Computed values

## Ge(100)(2×1) with 0.5 ML OH and 0.5 ML H paired on each dimer, with OH confined to one side of the row, surface O atom (bonded to Ge, and to B of the adsorbate; level with the adsorbate-free surface's top heavy atom) beside the adsorbed product of the step O-H* + BCl3 → O-BCl2* + HCl, coverage = 0.78/nm2
HSE06 ΔSCF on r2SCAN+rVV10 geometries results
remark: its lab check passed, but had no case like this; the product may have lower forms
oxygen 1s ionisation energy referred to the adsorbate-free surface's vacuum level after calibration against a single measured line: 536.38 eV

## Al₂O₃ (amorphous, 7.2 surface OH per nm²), surface O atom (bonded to H and Al, and to W of the adsorbate; 0.1 Å below the adsorbate-free surface's top heavy atom) beside intact adsorbed WF6, coverage = 0.90/nm2
HSE06 ΔSCF on r2SCAN+rVV10 geometries results
remark: its lab check passed, but had no case like this; one small patch, and a learned potential made the glass; the surface is metastable, as it has a lower form; a bond of the surface opens
oxygen 1s ionisation energy referred to the adsorbate-free surface's vacuum level after calibration against a single measured line: 538.21 eV
binding energy offset of the oxygen 1s photoemission peak from the substrate's own peak: 2.22 eV